Computed values

When TiZrRuN3 (P3m1) is calculated with DFT-PBEsol, the DOS within ~0.4 eV of E_F is 0.358 states/eV per atom.
We ran DFT-PBEsol on Cl substituting for Se (site 3 of 3) in a sheet of Ta2PdSe6 (8.33% Cl) (remark: doubtful) and found that its DOS within ~0.4 eV of E_F is 0.211 states/eV per atom.
When Si_As in AgPAsI (Pmm2) (substituted fraction x = 1/8) is calculated with DFT-PBEsol, the DOS within ~0.4 eV of E_F is 0.343 states/eV per atom.
We ran DFT-PBEsol on Pb3Pt2FeTh3 (P-6) and found that its DOS within ~0.4 eV of E_F is 0.668 states/eV per atom and its mixing enthalpy with respect to P-62m ThPtPb and P-62m ThFePb is -2.734 meV atom⁻¹.
When cubic perovskite MoBaO3 (Pm-3m) is calculated with WC, the DOS within ~0.4 eV of E_F is 0.368 states/eV per atom.
We ran r2SCAN+SOC on a vanadium dopant on a molybdenum site (site 1 of 3) in Mo5B6 (Cmmm) (with 20% vanadium) and found that its DOS within ~0.4 eV of E_F is 0.391 states/eV per atom.
We ran LAK on La_Th in thorium hexaboride (ThB6) (Pm-3m) (substituted fraction x = 1/4) (remark: doubtful: the k-mesh, or the interpolation on it, may be too coarse) and found that its DOS within ~0.4 eV of E_F is 0.218 states/eV per atom.
We ran DFT-PBE on Al3N2As (Cm) and found that its DOS within ~0.4 eV of E_F is 0.142 states/eV per atom.